ScZrCu2 (space group P4/mmm) by MACE-MPA-0 (machine-learned potential) => volume 17 Å³ per atom
orthorhombic O₄TiV (space group Cmmm, #65) by DFT (LDA) => density of states within about 0.4 eV of the Fermi level 0.439 states/eV per atom, spin polarisation near the Fermi level 83.27 %, largest spin moment on one atom 0.998 μB
monoclinic ordered Ba₀.₅Sr₀.₅Si₂ (space group P2/m, #10), La replacing Ba, 1 in 4 by DFT (PBEsol) => lattice constant a 4.969 Å, lattice constant b 4.008 Å, lattice constant c 6.968 Å, mean distance from the doped site to its 6 nearest neighbours 3.142 Å, change in volume per atom -2.866 %
tetragonal BeGeP₄SnZn(100) surface (space group I4̄, #82), 10.8 Å film by DFT (PBEsol) (remark: doubtful: the gap is so narrow that the bands may be crossed or inverted) => calculated smallest direct gap 0.309 eV
monoclinic ordered In₀.₅Al₀.₁₂₅Ga₀.₃₇₅P₀.₇₅As₀.₂₅ (space group Pm, #6) by MACE-MPA-0+D3(BJ) (machine-learned potential) => energy of mixing from In2Ga2P3As and In2Al2P3As in the R3m structure -0.936 meV/atom
rocksalt sodium fluoride, neutral H interstitial, 32-atom cell, F-rich by PW91 => defect formation energy 2.9 eV
tetragonal ordered Hf₀.₅Zr₀.₅GeO₄ (space group I4̄, #82), Ga replacing Ge (site 2 of 2), 1 in 4 by HSE03 => calculated widest gap near the Fermi level 5.236 eV, calculated gap between filled and empty levels 0.000 eV, net spin moment of the cell 1 μB, largest spin moment on one atom 0.139 μB
hexagonal SSeTi (space group P6₃mc, #186), isolated sheet, 1 layer by DFT (LDA) (remark: doubtful) => ionization potential 6.4 eV
tetragonal strontium titanium oxide(100) surface, 5.5 Å film by DFT (PBEsol) => mean distance to the nearest neighbour 1.955 Å, distance between the film's outermost nuclei 4.652 Å, shortest distance between two atoms 1.768 Å
Ti3F6Br4Cl2 (space group C2/m) by r2SCAN+D3(BJ)-ATM => energy of formation -2.6 eV per atom
cubic scandium mononitride(001) surface, 15.7 Å film by AM05 (remark: doubtful: it includes the strain energy of another functional's geometry) => surface energy 1.2 J/m²
monoclinic AsIn₆P₄Sb (space group Pm, #6), neutral missing In atom (site 1 of 6), 24-atom cell, from the pure elements by DFT (PBEsol) => defect formation energy 3.8 eV
tetragonal InNbNi₂ (space group P4/mmm, #123) by PET-OMat-S (machine-learned potential) => volume 15 Å³ per atom
monoclinic ordered Bi₂S₁.₅Te₁.₅ (space group C2/m, #12), isolated sheet, 2 layers by PBE+D3 => electron affinity 5.0 eV
tetragonal ordered Hf₀.₅Ti₀.₅O₂ (space group I4̄m2, #119) by DFT (LDA) => volume 12 Å³ per atom
orthorhombic Hf₃O₈Si (space group Immm, #71) by DFT (PBEsol) => highest zone-centre vibration of the computed cell 830.8 cm⁻¹, energy of mixing from HfO2 and SiO2 in the P42/mnm structure 103.3 meV/atom